HfO⁻ + Br dissociation channel of electron attachment to an isolated HfOBr molecule by PBE0-D3(BJ)//ωB97X-D3(BJ) (remark: not checked against measurements; includes a large, rough spin-orbit shift) → thermodynamic energy threshold E_thr at 0 K 3.07 eV